MACE-MPA-0 (machine-learned potential) predicts that KIrSe2 [P-3m1] has a cell volume per atom of 23.9 A^3/atom.